With harmonic transition-state theory on RPBE//rev-vdW-DF2, we obtain for the surface reaction CH2CC* + O* ⟶ CHCC* + OH* on the Ru(0001) slab a log10 of the forward rate constant in s⁻¹ at 200 °C, per site at unit coverages of -3.9, a log10 of the forward rate constant in s⁻¹ at 300 °C, per site at unit coverages of -0.9, a log10 of the forward rate constant in s⁻¹ at 400 °C, per site at unit coverages of 1.2 and a base-10 logarithm of the per-site reverse rate constant in s⁻¹ at 300 °C and unit coverages of 5.4. With harmonic transition-state theory on r2SCAN+rVV10//rev-vdW-DF2, we obtain for the reaction MoO(acac)2(OH)* → MoO(acac)2* + OH* on Mo(321) (acac: acetylacetonate) (remark: the same calculation in rev-vdW-DF2 missed its lab check on barriers) a log10 k_fwd (s⁻¹) at 200 °C of 8.3, a log10 k_fwd (s⁻¹) at 300 °C of 9.0, a log10 k_fwd (s⁻¹) at 400 °C of 9.5 and a base-10 logarithm of the per-site reverse rate constant in s⁻¹ at 300 °C and unit coverages of 0.5. Calculations on decomposition of adsorbed CH2OH to adsorbed CH2 and adsorbed OH on the Rh(211) surface with harmonic transition-state theory on r2SCAN+rVV10//rev-vdW-DF2 (remark: the same calculation in rev-vdW-DF2 missed its lab check on barriers; the slab's lower magnetic state isn't used) yield a log10 k_fwd (s⁻¹) at 200 °C of 5.2, a log10 k_fwd (s⁻¹) at 300 °C of 6.8, a log10 k_fwd (s⁻¹) at 400 °C of 7.9 and a base-10 logarithm of the per-site reverse rate constant in s⁻¹ at 300 °C and unit coverages of -0.6. Calculations on the reaction CH3CHO* → CH3CO* + H* on Ni/Si-terminated NiSi(111) with harmonic transition-state theory on RPBE//rev-vdW-DF2 yield a log10 k_fwd (s⁻¹) at 200 °C of 5.5, a log10 k_fwd (s⁻¹) at 300 °C of 6.8, a log10 k_fwd (s⁻¹) at 400 °C of 7.8, a base-10 logarithm of the per-site reverse rate constant in s⁻¹ at 300 °C and unit coverages of 5.7 and a log10 of the probability of reaction per surface impingement from the gas at 300 °C of -1.0. Calculations on Cl atom transfer from adsorbed SiCl4 to the Si-terminated NbSi2(10-12) surface, leaving SiCl3* with harmonic transition-state theory on optB88-vdW//rev-vdW-DF2 (remark: the same calculation in rev-vdW-DF2 missed its lab check on barriers) yield a log10 k_fwd (s⁻¹) at 200 °C of 7.1, a log10 k_fwd (s⁻¹) at 300 °C of 8.0, a log10 k_fwd (s⁻¹) at 400 °C of 8.6, a base-10 logarithm of the per-site reverse rate constant in s⁻¹ at 300 °C and unit coverages of -1.1 and a log10 of the probability of reaction per surface impingement from the gas at 300 °C of -3.6. Calculations on decomposition of adsorbed Ir(CH2CHCH2)(CO)3 to adsorbed Ir(CO)3 and adsorbed CH2CHCH2 on the Ir(211) surface with harmonic transition-state theory on RPBE//rev-vdW-DF2 (remark: it probably has a faster way to split) yield a log10 k_fwd (s⁻¹) at 200 °C of 10.0, a log10 k_fwd (s⁻¹) at 300 °C of 10.6, a log10 k_fwd (s⁻¹) at 400 °C of 11.0, a base-10 logarithm of the per-site reverse rate constant in s⁻¹ at 300 °C and unit coverages of -14.9 and a log10 of the probability of reaction per surface impingement from the gas at 300 °C of 0.0. Calculations on the reaction Ti(CH3CH(CH2)CH3)(N(CH3)2)2Cl* + H* → Ti(N(CH3)2)2Cl* + CH3CH(CH3)CH3* on Al-terminated Al3Ti(110) with harmonic transition-state theory on r2SCAN+rVV10//rev-vdW-DF2 (remark: the same calculation in rev-vdW-DF2 missed its lab check on barriers) yield a log10 of the forward rate constant in s⁻¹ at 200 °C, per site at unit coverages of 8.9, a log10 of the forward rate constant in s⁻¹ at 300 °C, per site at unit coverages of 9.7, a log10 of the forward rate constant in s⁻¹ at 400 °C, per site at unit coverages of 10.3 and a base-10 logarithm of the per-site reverse rate constant in s⁻¹ at 300 °C and unit coverages of -1.2. With harmonic transition-state theory on RPBE//rev-vdW-DF2, we obtain for the conversion of adsorbed NH3 and adsorbed iodine into adsorbed NH2 and adsorbed HI on Al/Co-terminated CoAl(110) a log10 of the forward rate constant in s⁻¹ at 200 °C, per site at unit coverages of -8.3, a log10 of the forward rate constant in s⁻¹ at 300 °C, per site at unit coverages of -4.7, a log10 of the forward rate constant in s⁻¹ at 400 °C, per site at unit coverages of -2.2 and a base-10 logarithm of the per-site reverse rate constant in s⁻¹ at 300 °C and unit coverages of 10.9. With harmonic transition-state theory on r2SCAN+rVV10//rev-vdW-DF2, we obtain for the reaction TiF2* → TiF* + F* on Si-terminated C54-TiSi2(111) (remark: the same calculation in rev-vdW-DF2 missed its lab check on barriers) a log10 k_fwd (s⁻¹) at 200 °C of 7.8, a log10 k_fwd (s⁻¹) at 300 °C of 8.6, a log10 k_fwd (s⁻¹) at 400 °C of 9.1 and a base-10 logarithm of the per-site reverse rate constant in s⁻¹ at 300 °C and unit coverages of 9.5. Calculations on RhCl(CO)* decomposition to RhCl* + CO* on an Si-terminated MnP-type RhSi(011) slab with axes labelled so that b < a < c with harmonic transition-state theory on r2SCAN+rVV10//rev-vdW-DF2 (remark: the same calculation in rev-vdW-DF2 missed its lab check on barriers; the barrier may be far too high, as the path may not begin at the reactant's lowest pose) yield a log10 k_fwd (s⁻¹) at 200 °C of 2.2, a log10 k_fwd (s⁻¹) at 300 °C of 4.0, a log10 k_fwd (s⁻¹) at 400 °C of 5.3 and a base-10 logarithm of the per-site reverse rate constant in s⁻¹ at 300 °C and unit coverages of 10.4. With harmonic transition-state theory on r2SCAN+rVV10//rev-vdW-DF2, we obtain for loss of a C atom from COH* to the Al/Ni-terminated NiAl(110) surface, leaving OH* + C* (remark: the same calculation in rev-vdW-DF2 missed its lab check on barriers) a log10 k_fwd (s⁻¹) at 200 °C of 9.5, a log10 k_fwd (s⁻¹) at 300 °C of 10.1, a log10 k_fwd (s⁻¹) at 400 °C of 10.4 and a base-10 logarithm of the per-site reverse rate constant in s⁻¹ at 300 °C and unit coverages of 0.4. With harmonic transition-state theory on optB88-vdW//rev-vdW-DF2, we obtain for the reaction Cu(CF3C(O)CC(CF3)O)(cod)* → Cu(cod)* + CF3C(O)CC(CF3)O* on Al-terminated θ-CuAl2(001) (cod: 1,5-cyclooctadiene) (remark: the same calculation in rev-vdW-DF2 missed its lab check on barriers; the barrier may be far too high, as the path may not begin at the reactant's lowest pose) a log10 k_fwd (s⁻¹) at 200 °C of 9.7, a log10 k_fwd (s⁻¹) at 300 °C of 10.7, a log10 k_fwd (s⁻¹) at 400 °C of 11.4 and a base-10 logarithm of the per-site reverse rate constant in s⁻¹ at 300 °C and unit coverages of 4.7.